Calculated properties

| Crystal | Symmetry | Case | Theory | Remark | Result |
|---|---|---|---|---|---|
| B2 cobalt monosilicide | - | In_Co center, In doping level: 12.5% | r²SCAN-L | - | density of states within about 0.4 eV of the Fermi energy 0.632 states/eV per atom; spin polarization around the Fermi energy -38.69 %; largest on-site spin moment 0.423 μB |
| AmCl3 | P63/m | neutral Am vacancy, 24-atom cell | PBEsol+U | doubtful | density of states within about 0.4 eV of the Fermi energy 0.852 states/eV per atom; spin polarization around the Fermi energy 43.69 % |
| W2Fe3P | P6_3/mmc | - | GGA-PBEsol | - | density of states within about 0.4 eV of the Fermi energy 1.218 states/eV per atom; spin polarization around the Fermi energy -25.94 %; G_H 111.0 GPa; Hill-averaged Young's modulus 295.6 GPa; stiffness matrix element C11 458.6 GPa; stiffness matrix element C12 268.4 GPa |
| AgZn2GaO4 | I-42m | Ca_Ag center, 1 out of 4 | GGA-PBEsol | - | density of states within about 0.4 eV of the Fermi energy 0.045 states/eV per atom |
| La6RuNi4Al3Sn | P-6m2 | - | GGA-PBEsol | - | density of states within about 0.4 eV of the Fermi energy 0.865 states/eV per atom |
| BaAg2Zn2 | I4/mmm | Hg_Zn center, 1 out of 10 | HSE | - | density of states within about 0.4 eV of the Fermi energy 0.419 states/eV per atom |
| WMoCu2Al8 | P312 | - | HSEsol | - | density of states within about 0.4 eV of the Fermi energy 0.424 states/eV per atom |
| NpOSe | P4/nmm | S_Se center, 1 out of 8 | PBEsol+U | doubtful | density of states within about 0.4 eV of the Fermi energy 0.376 states/eV per atom; spin polarization around the Fermi energy 41.93 % |
| WMo8 | I4/mmm | neutral V_Mo center (next to 8 Mo), 27 atoms/cell | BEEF-vdW | doubtful | density of states within about 0.4 eV of the Fermi energy 0.693 states/eV per atom |
| BaAu3Si | P2_1/m | Pb_Si center, 1 out of 6 | N12 | - | density of states within about 0.4 eV of the Fermi energy 0.364 states/eV per atom |
| ruthenium metal | - | - | GGA-PBEsol | - | density of states within about 0.4 eV of the Fermi energy 0.785 states/eV per atom |
| Ni6TiSi2Ge2 | Amm2 | - | LDA | - | density of states within about 0.4 eV of the Fermi energy 0.577 states/eV per atom |
| Ca5Ag | C2/m | neutral Ag vacancy, 36-atom cell | MS-PBEl | - | density of states within about 0.4 eV of the Fermi energy 1.031 states/eV per atom |
| Rh2Pt | Pnma | neutral Pt vacancy, 24-atom cell | r²SCAN | - | density of states within about 0.4 eV of the Fermi energy 1.495 states/eV per atom |
| La2PtAl | R3m | - | rev-vdW-DF2 | - | density of states within about 0.4 eV of the Fermi energy 0.754 states/eV per atom |
| Ag5Cu6Al | Cm | neutral V_Ag center (next to 5 Ag, 2 Al and 5 Cu), 36 atoms/cell | r²SCAN | - | density of states within about 0.4 eV of the Fermi energy 0.273 states/eV per atom |
| ordered Sn0.125Ge0.625Si0.25 | P3m1 | - | r²SCAN | - | density of states within about 0.4 eV of the Fermi energy 0.098 states/eV per atom |
| In6CPN | P-1 | - | HSE | - | density of states within about 0.4 eV of the Fermi energy 0.196 states/eV per atom |
| UOs2 | P63/mmc | - | r²SCAN | - | density of states within about 0.4 eV of the Fermi energy 1.581 states/eV per atom |
| Fe3ZnC | Pm-3m | Ga_Zn center, 1 out of 8 | MS1 | - | density of states within about 0.4 eV of the Fermi energy 0.845 states/eV per atom; spin polarization around the Fermi energy -32.24 %; net spin magnetization integrated over the cell 49.72 μB; largest on-site spin moment 2.216 μB |
| Y3MnAl3Ge2 | P-62m | - | SOGGA | not the ground state | density of states within about 0.4 eV of the Fermi energy 0.526 states/eV per atom; spin polarization around the Fermi energy -43.23 %; largest on-site spin moment 2.136 μB |
| Zn3Pd5 | Cmmm | - | GGA-PBEsol | - | density of states within about 0.4 eV of the Fermi energy 0.410 states/eV per atom |
| ZrMn6GaSn5 | P-6m2 | neutral Sn interstitial, 39-atom cell | BEEF-vdW | - | density of states within about 0.4 eV of the Fermi energy 0.711 states/eV per atom; spin polarization around the Fermi energy -7.83 %; largest on-site spin moment 2.873 μB |
| Ir4Rh | C2/m | - | HSE | - | density of states within about 0.4 eV of the Fermi energy 0.769 states/eV per atom |
| CaRhIn4 | Pmma | - | r²SCAN+rVV10+SOC | - | density of states within about 0.4 eV of the Fermi energy 0.255 states/eV per atom |
| Pd2AgSe4 | I4_1/amd | - | rev-vdW-DF2 | - | density of states within about 0.4 eV of the Fermi energy 0.470 states/eV per atom |
| Sc2Pt3CuSi4 | P-4m2 | neutral Si_i center, 40 atoms/cell | OFR2 | - | density of states within about 0.4 eV of the Fermi energy 0.357 states/eV per atom |
| FeCo2PdNi4 | P-4m2 | Ge substituting for Ni (next to 4 Co, 4 Ni and 4 Pd), 1 in 16 | r²SCAN+rVV10 | - | density of states within about 0.4 eV of the Fermi energy 0.769 states/eV per atom; spin polarization around the Fermi energy -62.16 %; net spin magnetization integrated over the cell 37.76 μB; largest on-site spin moment 3.064 μB |
| cubic perovskite BaMoO3 | Pm-3m | Sc_Ba center, Sc doping level: 25% | r²SCAN+SOC | doubtful: the cell's symmetry or starting geometry may have kept it from a lower structure | density of states within about 0.4 eV of the Fermi energy 0.588 states/eV per atom |
| ordered TaAs0.4P0.6 | P-6m2 | Sb_P center (site 2 of 2), 1 out of 9 | HSE12s | - | density of states within about 0.4 eV of the Fermi energy 0.127 states/eV per atom |
| Ta4W3 | R-3m | - | r²SCAN | - | density of states within about 0.4 eV of the Fermi energy 0.792 states/eV per atom |
| Mg2YPd | Cmcm | - | AM05 | - | density of states within about 0.4 eV of the Fermi energy 0.577 states/eV per atom |